- ZnPt3S5O (Amm2, #38): SevenNet-0 (machine-learned potential) (remark: doubtful: the cell and its end members may not have kept one structure) energy of mixing from Pt3ZnO6 and Pt3ZnS6 in the Cmmm structure 30.99 meV/atom